We ran DFT-r2SCAN on HfAu4In (C2/m) and found that its interband ε2 (3 eV) is 15 and its interband ε2 (5 eV) is 7.6. We ran r²SCAN+rVV10 on La4AsSe3 (Pm-3m) and found that its interband ε2 (3 eV) is 3.4 and its interband ε2 (5 eV) is 7.3. When Sr3Al2Ge4 (C2/m) is calculated with DFT-r2SCAN, the interband ε2 (3 eV) is 12 and the interband ε2 (5 eV) is 6.6. When LaYCu4Sn4 (P4mm) is calculated with DFT-r2SCAN, the interband ε2 (3 eV) is 14 and the interband ε2 (5 eV) is 7.8. We ran DFT-r2SCAN on Zr6NbZn (Fmmm) and found that its interband ε2 (3 eV) is 16 and its interband ε2 (5 eV) is 8.0. We ran DFT-r2SCAN on HfAu4Zn3 (P4/mmm) and found that its interband ε2 (0.5 eV) is 104, its interband ε2 (0.75 eV) is 48, its interband ε2 (1 eV) is 33, its interband ε2 (1.25 eV) is 18, its interband ε2 (1.5 eV) is 14 and its interband ε2 (2 eV) is 14. When LaCo3Si7 (R-3c) is calculated with DFT-r2SCAN, the interband ε2 (0.5 eV) is 16, the interband ε2 (0.75 eV) is 21, the interband ε2 (1 eV) is 22, the interband ε2 (1.25 eV) is 24, the interband ε2 (1.5 eV) is 21 and the interband ε2 (2 eV) is 22. When MgIn2Al (I-4m2) is calculated with DFT-r2SCAN, the interband ε2 (3 eV) is 4.9 and the interband ε2 (5 eV) is 0.89. We ran DFT-r2SCAN on Zr4PN3 (P63/mmc) and found that its interband ε2 (0.5 eV) is 85, its interband ε2 (0.75 eV) is 78, its interband ε2 (1 eV) is 60, its interband ε2 (1.25 eV) is 45, its interband ε2 (1.5 eV) is 30 and its interband ε2 (2 eV) is 18. When Y6Ir5 (Immm) is calculated with DFT-r2SCAN, the interband ε2 (0.5 eV) is 71, the interband ε2 (0.75 eV) is 52, the interband ε2 (1 eV) is 50, the interband ε2 (1.25 eV) is 39, the interband ε2 (1.5 eV) is 21 and the interband ε2 (2 eV) is 9.4. When BaRhPd2Ga4 (R-3m) is calculated with DFT-r2SCAN, the interband ε2 (0.5 eV) is 26, the interband ε2 (0.75 eV) is 32, the interband ε2 (1 eV) is 27, the interband ε2 (1.25 eV) is 21, the interband ε2 (1.5 eV) is 18 and the interband ε2 (2 eV) is 13. When BaBi2Sb (P4/mmm) is calculated with r²SCAN+rVV10, the interband ε2 (0.5 eV) is 83, the interband ε2 (0.75 eV) is 62, the interband ε2 (1 eV) is 46, the interband ε2 (1.25 eV) is 37, the interband ε2 (1.5 eV) is 24 and the interband ε2 (2 eV) is 13. When Co5Al3 (Cmmm) is calculated with DFT-r2SCAN, the interband ε2 (3 eV) is 11 and the interband ε2 (5 eV) is 7.2. When Y3Rh2Al9 (Immm) is calculated with DFT-r2SCAN, the interband ε2 (0.5 eV) is 31, the interband ε2 (0.75 eV) is 34, the interband ε2 (1 eV) is 34, the interband ε2 (1.25 eV) is 35, the interband ε2 (1.5 eV) is 30 and the interband ε2 (2 eV) is 24. We ran DFT-r2SCAN on Sr2CuSi3 (Fmmm) and found that its interband ε2 (0.5 eV) is 12, its interband ε2 (0.75 eV) is 16, its interband ε2 (1 eV) is 17, its interband ε2 (1.25 eV) is 8.6, its interband ε2 (1.5 eV) is 9.4 and its interband ε2 (2 eV) is 11. We ran DFT-r2SCAN on Au3InSn2 (I4/mmm) and found that its interband ε2 (3 eV) is 4.7 and its interband ε2 (5 eV) is 3.2. We ran DFT-r2SCAN on BaIrO3 (P63/mmc) and found that its interband ε2 (0.5 eV) is 0.46, its interband ε2 (0.75 eV) is 0.04, its interband ε2 (1 eV) is 0.09, its interband ε2 (1.25 eV) is 0.25, its interband ε2 (1.5 eV) is 0.18 and its interband ε2 (2 eV) is 0.06. When In3Te (Imm2) is calculated with r²SCAN+rVV10, the interband ε2 (0.5 eV) is 16, the interband ε2 (0.75 eV) is 28, the interband ε2 (1 eV) is 31, the interband ε2 (1.25 eV) is 26, the interband ε2 (1.5 eV) is 32 and the interband ε2 (2 eV) is 44. We ran DFT-r2SCAN on Ni4PdPt3 (P4/mmm) and found that its interband ε2 (0.5 eV) is 106, its interband ε2 (0.75 eV) is 55, its interband ε2 (1 eV) is 38, its interband ε2 (1.25 eV) is 32, its interband ε2 (1.5 eV) is 24 and its interband ε2 (2 eV) is 17. When TaNbNi (Ima2) is calculated with DFT-r2SCAN, the interband ε2 (0.5 eV) is 82, the interband ε2 (0.75 eV) is 69, the interband ε2 (1 eV) is 55, the interband ε2 (1.25 eV) is 43, the interband ε2 (1.5 eV) is 37 and the interband ε2 (2 eV) is 26. We ran DFT-r2SCAN on SrCaZn2Si2 (P-3m1) and found that its interband ε2 (0.5 eV) is 2.8, its interband ε2 (0.75 eV) is 0.12, its interband ε2 (1 eV) is 5.1, its interband ε2 (1.25 eV) is 17, its interband ε2 (1.5 eV) is 16 and its interband ε2 (2 eV) is 25. When La2AuAl6Si4 (R-3m) is calculated with DFT-r2SCAN, the interband ε2 (0.5 eV) is 13, the interband ε2 (0.75 eV) is 24, the interband ε2 (1 eV) is 17, the interband ε2 (1.25 eV) is 12, the interband ε2 (1.5 eV) is 13 and the interband ε2 (2 eV) is 17. We ran r²SCAN+rVV10 on In3Se (Imma) and found that its interband ε2 (3 eV) is 17 and its interband ε2 (5 eV) is 4.6. When PdPtAl (P63/mmc) is calculated with DFT-r2SCAN, the interband ε2 (0.5 eV) is 17, the interband ε2 (0.75 eV) is 33, the interband ε2 (1 eV) is 25, the interband ε2 (1.25 eV) is 25, the interband ε2 (1.5 eV) is 28 and the interband ε2 (2 eV) is 20. When G-phase Nb6Ni16Si7 is calculated with DFT-r2SCAN, the interband ε2 (3 eV) is 14 and the interband ε2 (5 eV) is 8.7. We ran DFT-r2SCAN on CuAl (I41/amd) and found that its interband ε2 (0.5 eV) is 18, its interband ε2 (0.75 eV) is 36, its interband ε2 (1 eV) is 61, its interband ε2 (1.25 eV) is 51, its interband ε2 (1.5 eV) is 31 and its interband ε2 (2 eV) is 14. When LaNiAl9 (P63/mmc) is calculated with DFT-r2SCAN, the interband ε2 (0.5 eV) is 130, the interband ε2 (0.75 eV) is 105, the interband ε2 (1 eV) is 69, the interband ε2 (1.25 eV) is 60, the interband ε2 (1.5 eV) is 53 and the interband ε2 (2 eV) is 33. We ran DFT-r2SCAN on ZrPt4Al3 (R-3m) and found that its interband ε2 (0.5 eV) is 51, its interband ε2 (0.75 eV) is 43, its interband ε2 (1 eV) is 44, its interband ε2 (1.25 eV) is 41, its interband ε2 (1.5 eV) is 30 and its interband ε2 (2 eV) is 17. We ran DFT-r2SCAN on La2Cu7Al (P-4m2) and found that its interband ε2 (3 eV) is 9.5 and its interband ε2 (5 eV) is 5.3. When Sr2AuSn6 (Amm2) is calculated with DFT-r2SCAN, the interband ε2 (3 eV) is 13 and the interband ε2 (5 eV) is 5.5. We ran r²SCAN+rVV10 on C16H8Br6IS12 (P-1) and found that its interband ε2 (0.5 eV) is 0.73, its interband ε2 (0.75 eV) is 1.8, its interband ε2 (1 eV) is 1.0, its interband ε2 (1.25 eV) is 2.5, its interband ε2 (1.5 eV) is 0.19 and its interband ε2 (2 eV) is 0.18. When Ba2Y3Se6 (C2/m) is calculated with r²SCAN+rVV10, the interband ε2 (0.5 eV) is 0.57, the interband ε2 (0.75 eV) is 0.15, the interband ε2 (1 eV) is 0.05, the interband ε2 (1.25 eV) is 0.06, the interband ε2 (1.5 eV) is 0.32 and the interband ε2 (2 eV) is 0.34.